Simulation summary

According to TASK on r²SCAN geometries, heavily niobium-doped β-Ga2O3 (C2/m) with dopants occupying 4.17% of the gallium sites (1.6×10²¹ atoms/cm³) (uncharged dopants in a regular array, each next to 6 oxygen atoms, r2SCAN lattice as before doping, mirror-only site symmetry, SOC ignored) (remark: not checked against measurements; dopant states pin the Fermi level, so the carrier count is an estimate) has a calculated average position of the spin-majority impurity-derived gap band with respect to the valence band top of 3.93 eV, a calculated lower edge of the spin-up (majority) impurity band in the bandgap relative to EV of 3.87 eV, a calculated upper limit of the majority-spin band of impurity gap states above the valence-band maximum (VBM) of 3.96 eV, a filling fraction of the dopant-induced majority-spin band in the gap of 100 %, a weight of the majority-spin in-gap impurity states on the Nb site of 82 % and a total projected weight on Nb's neighbors of the in-gap impurity states in the majority spin channel of 8 %.
According to r2SCAN, In-substituted 3C-SiC (F-43m) at a doping level of 1.8×10²¹ atoms/cm³ (3.7% of Si lattice positions) (without spin-orbit coupling, periodic arrangement of neutral dopant atoms, undoped bulk r2SCAN cell dimensions) (remark: not checked against measurements; its carriers are neither clearly free nor bound; the valence band edge is ill-defined) has a calculated average position of the spin-majority impurity-derived gap band with respect to the valence band top of 0.08 eV, a calculated lower edge of the spin-up (majority) impurity band in the bandgap relative to EV of -0.10 eV, a calculated upper limit of the majority-spin band of impurity gap states above the valence-band maximum (VBM) of 0.26 eV, a filling fraction of the dopant-induced majority-spin band in the gap of 95 %, a weight of the majority-spin in-gap impurity states on the In site of 12 % and a total projected weight on In's neighbors of the in-gap impurity states in the majority spin channel of 32 %.
According to r2SCAN, 3C-SiC (space group F-43m) with 0.926% of the Si atoms replaced by N (4.5×10²⁰ cm⁻³) (ordered doping, neutral 3m-symmetry centers, lattice parameters constrained to undoped r2SCAN values, excluding spin-orbit coupling) (remark: not checked against measurements) has a calculated average position of the spin-majority impurity-derived gap band with respect to the valence band top of 0.98 eV, a calculated lower edge of the spin-up (majority) impurity band in the bandgap relative to EV of 0.93 eV, a calculated upper limit of the majority-spin band of impurity gap states above the valence-band maximum (VBM) of 1.00 eV, a filling fraction of the dopant-induced majority-spin band in the gap of 100 %, a weight of the majority-spin in-gap impurity states on the N site of 36 % and a total projected weight on N's neighbors of the in-gap impurity states in the majority spin channel of 31 %.
According to r2SCAN, W-substituted beta-Ga2O3 (C2/m, Ga-site fraction 2.5%, dopant concentration 9.5×10²⁰ cm⁻³) (periodic supercell, dopant charge state q = 0, site next to 6 O, undoped r2SCAN cell parameters, SOC not included) (remark: not checked against measurements; dopant states pin the Fermi level, so the carrier count is an estimate) has a calculated average position of the spin-majority impurity-derived gap band with respect to the valence band top of 2.94 eV, a calculated lower edge of the spin-up (majority) impurity band in the bandgap relative to EV of 2.90 eV, a calculated upper limit of the majority-spin band of impurity gap states above the valence-band maximum (VBM) of 2.95 eV, a filling fraction of the dopant-induced majority-spin band in the gap of 100 %, a weight of the majority-spin in-gap impurity states on the W site of 79 % and a total projected weight on W's neighbors of the in-gap impurity states in the majority spin channel of 9 %.
At the LAK on r²SCAN geometries level, 3C-SiC (space group F-43m) with 0.926% of the C atoms replaced by In (4.5×10²⁰ cm⁻³) (without spin-orbit coupling, periodic arrangement of neutral dopant atoms, undoped bulk r2SCAN cell dimensions) (remark: not checked against measurements) shows a calculated average position of the spin-majority impurity-derived gap band with respect to the valence band top of 1.31 eV, a calculated lower edge of the spin-up (majority) impurity band in the bandgap relative to EV of 1.26 eV, a calculated upper limit of the majority-spin band of impurity gap states above the valence-band maximum (VBM) of 1.37 eV, a filling fraction of the dopant-induced majority-spin band in the gap of 100 %, a weight of the majority-spin in-gap impurity states on the In site of 31 % and a total projected weight on In's neighbors of the in-gap impurity states in the majority spin channel of 25 %.
At the TASK on r²SCAN geometries level, 3C-SiC (space group F-43m) with 1.56% of the Si atoms replaced by N (7.6×10²⁰ cm⁻³) (ordered doping, neutral 3m-symmetry centers, lattice parameters constrained to undoped r2SCAN values, excluding spin-orbit coupling) (remark: not checked against measurements) shows a calculated average position of the spin-majority impurity-derived gap band with respect to the valence band top of 1.09 eV, a calculated lower edge of the spin-up (majority) impurity band in the bandgap relative to EV of 0.89 eV, a calculated upper limit of the majority-spin band of impurity gap states above the valence-band maximum (VBM) of 1.17 eV, a filling fraction of the dopant-induced majority-spin band in the gap of 100 %, a weight of the majority-spin in-gap impurity states on the N site of 34 % and a total projected weight on N's neighbors of the in-gap impurity states in the majority spin channel of 33 %.
According to LAK on r²SCAN geometries, ZnO (space group P63mc) with 2.08% Mo occupancy of the Zn sites (8.8×10²⁰ Mo atoms per cm³) (without spin-orbit coupling, periodic arrangement of neutral dopant atoms, undoped bulk r2SCAN cell dimensions) (remark: not checked against measurements) has a calculated average position of the spin-majority impurity-derived gap band with respect to the valence band top of 0.77 eV, a calculated lower edge of the spin-up (majority) impurity band in the bandgap relative to EV of 0.77 eV, a calculated upper limit of the majority-spin band of impurity gap states above the valence-band maximum (VBM) of 0.77 eV, a filling fraction of the dopant-induced majority-spin band in the gap of 100 %, a weight of the majority-spin in-gap impurity states on the Mo site of 67 % and a total projected weight on Mo's neighbors of the in-gap impurity states in the majority spin channel of 21 %.
At the r2SCAN level, 4H-SiC (P63mc) with a substitutional N concentration of 3.0×10²¹/cm³ (6.25% of Si lattice sites) (periodic neutral impurity centers of C1h symmetry, pseudo-cubic site with a first shell of 4 C, pristine r2SCAN lattice vectors, non-SOC calculation) (remark: not checked against measurements; another form is close in energy, and other methods may prefer it; the valence band edge is ill-defined) shows a calculated average position of the spin-majority impurity-derived gap band with respect to the valence band top of 0.76 eV, a calculated lower edge of the spin-up (majority) impurity band in the bandgap relative to EV of 0.47 eV, a calculated upper limit of the majority-spin band of impurity gap states above the valence-band maximum (VBM) of 1.04 eV, a filling fraction of the dopant-induced majority-spin band in the gap of 100 %, a weight of the majority-spin in-gap impurity states on the N site of 32 % and a total projected weight on N's neighbors of the in-gap impurity states in the majority spin channel of 36 %.